{"formula": "BaPdAuGa", "sg": "R3m", "xc": "r²SCAN", "density of states within about 0.2 eV of the Fermi energy [states/eV per atom]": 0.512, "mean magnitude of the group velocity on the Fermi surface [10⁵ m/s]": 6.151, "VRH shear modulus G [GPa]": 21.10, "Hill-averaged Young's modulus [GPa]": 56.67, "single-crystal elastic constant C11 [GPa]": 103.5, "single-crystal elastic constant C12 [GPa]": 55.17}
{"formula": "orthorhombic SrLa3Te4", "sg": "#65", "xc": "GGA-PBEsol", "density of states within about 0.2 eV of the Fermi energy [states/eV per atom]": 0.578}
{"formula": "InGa2", "sg": "I4/mmm", "case": "+1% biaxial strain in the (001) plane", "xc": "r²SCAN", "density of states within about 0.2 eV of the Fermi energy [states/eV per atom]": 0.401, "mean magnitude of the group velocity on the Fermi surface [10⁵ m/s]": 13.97}
{"formula": "cubic Rh7Ag", "sg": "#225", "xc": "HSE", "density of states within about 0.2 eV of the Fermi energy [states/eV per atom]": 0.892}
{"formula": "monoclinic Ni2Ti3Cu3Al2", "sg": "#6", "xc": "TM", "density of states within about 0.2 eV of the Fermi energy [states/eV per atom]": 0.858, "spin polarization near the Fermi level [%]": 2.26, "largest local spin magnetic moment μ_spin [μ_B]": 0.487}
{"formula": "La3Mg4Y", "sg": "P4/mmm", "case": "on the lattice of Sr3Mg4Y", "xc": "PBEsol+SOC", "density of states within about 0.2 eV of the Fermi energy [states/eV per atom]": 1.229}
{"formula": "cubic Mn4N (tetramanganese nitride)", "sg": "#221", "xc": "r²SCAN", "density of states within about 0.2 eV of the Fermi energy [states/eV per atom]": 0.855, "spin polarization near the Fermi level [%]": -65.79, "largest local spin magnetic moment μ_spin [μ_B]": 3.898, "experimental value": "ordered moment = 3.85 μB (perovskite type, for Mn, Mn(e) site, antiparallel to Mn(f))"}
{"formula": "orthorhombic ZrFe5B2", "sg": "#71", "case": "nonmagnetic calculation", "xc": "HSE", "density of states within about 0.2 eV of the Fermi energy [states/eV per atom]": 0.572}
{"formula": "SrZn2InGe", "sg": "I4mm", "xc": "BEEF-vdW", "density of states within about 0.2 eV of the Fermi energy [states/eV per atom]": 0.234}
{"formula": "La2CoPtC", "sg": "P4/mmm", "xc": "r2SCAN+rVV10", "density of states within about 0.2 eV of the Fermi energy [states/eV per atom]": 0.483}
{"formula": "TiMoS2Se2", "sg": "P3m1", "case": "+3% uniaxial strain along [11-20]", "xc": "r2SCAN+rVV10", "density of states within about 0.2 eV of the Fermi energy [states/eV per atom]": 0.248}
{"formula": "trigonal Zr3TaGa2", "sg": "#164", "xc": "SG4", "density of states within about 0.2 eV of the Fermi energy [states/eV per atom]": 0.782}
{"formula": "hexagonal InSb (indium antimonide)", "sg": "#187", "case": "lattice fixed to that of InBi", "xc": "mBEEF", "density of states within about 0.2 eV of the Fermi energy [states/eV per atom]": 0.549, "mean magnitude of the group velocity on the Fermi surface [10⁵ m/s]": 9.907}
{"formula": "monoclinic TiPdAu6", "sg": "#12", "case": "uniaxial strain ε = +2% along [100]", "xc": "MGGAC", "density of states within about 0.2 eV of the Fermi energy [states/eV per atom]": 0.568}
{"formula": "orthorhombic Ru2Ni3Al3Si2", "sg": "#38", "case": "+3% (001) biaxial strain, out-of-plane dimension fixed", "xc": "GGA-PBEsol", "density of states within about 0.2 eV of the Fermi energy [states/eV per atom]": 0.334, "total energy per atom referenced to zero strain [meV atom⁻¹]": 30.63, "mean in-plane stress σ_∥ (positive = tensile) [GPa]": 12.63}
{"formula": "W2Ru3Ni", "sg": "Cm", "case": "+1.2% biaxial strain in the (100) plane", "xc": "optPBE-vdW", "density of states within about 0.2 eV of the Fermi energy [states/eV per atom]": 1.131, "total energy per atom referenced to zero strain [meV atom⁻¹]": 4.983, "mean in-plane stress σ_∥ (positive = tensile) [GPa]": 4.735}
{"formula": "cubic MgTi3N", "sg": "#221", "xc": "GGA-PBEsol", "density of states within about 0.2 eV of the Fermi energy [states/eV per atom]": 0.622, "VRH shear modulus G [GPa]": 89.12, "Hill-averaged Young's modulus [GPa]": 223.3, "single-crystal elastic constant C11 [GPa]": 270.5, "single-crystal elastic constant C12 [GPa]": 90.47, "single-crystal elastic constant C44 [GPa]": 88.51}
{"formula": "tetragonal Zr4Pd5In", "sg": "#123", "xc": "AM05", "density of states within about 0.2 eV of the Fermi energy [states/eV per atom]": 1.007}
{"formula": "Co3Rh5", "sg": "P4/mmm", "case": "on the lattice of Co3Pd5", "xc": "TASK", "density of states within about 0.2 eV of the Fermi energy [states/eV per atom]": 0.961, "spin polarization near the Fermi level [%]": -50.56, "largest local spin magnetic moment μ_spin [μ_B]": 2.269}
{"formula": "tetragonal Ta3MnFe2", "sg": "#123", "xc": "TM", "remark": "doubtful", "density of states within about 0.2 eV of the Fermi energy [states/eV per atom]": 0.607, "largest local spin magnetic moment μ_spin [μ_B]": 1.182}
{"formula": "hexagonal Mo2Co3Ni3", "sg": "#187", "case": "lattice fixed to that of Mo2Ru3Ni3", "xc": "GGA-PBEsol", "density of states within about 0.2 eV of the Fermi energy [states/eV per atom]": 1.148}
{"formula": "PdTe5", "sg": "C2/m", "case": "-1% biaxial strain in the (001) plane", "xc": "r²SCAN", "density of states within about 0.2 eV of the Fermi energy [states/eV per atom]": 0.158, "total energy per atom referenced to zero strain [meV atom⁻¹]": 0.960, "mean in-plane stress σ_∥ (positive = tensile) [GPa]": -0.512}
{"formula": "trigonal AcRuCoO6", "sg": "#149", "case": "-3% equibiaxial strain in (10-10)", "xc": "GGA-PBEsol", "density of states within about 0.2 eV of the Fermi energy [states/eV per atom]": 0.518, "spin polarization near the Fermi level [%]": 46.51, "largest local spin magnetic moment μ_spin [μ_B]": 1.162, "total energy per atom referenced to zero strain [meV atom⁻¹]": 14.20, "mean in-plane stress σ_∥ (positive = tensile) [GPa]": -5.602}
{"formula": "hexagonal Hf4C2AsSe", "sg": "#187", "case": "-0.75% equibiaxial strain in (0001)", "xc": "GGA-PBEsol", "density of states within about 0.2 eV of the Fermi energy [states/eV per atom]": 0.298, "total energy per atom referenced to zero strain [meV atom⁻¹]": 1.738, "mean in-plane stress σ_∥ (positive = tensile) [GPa]": -2.371}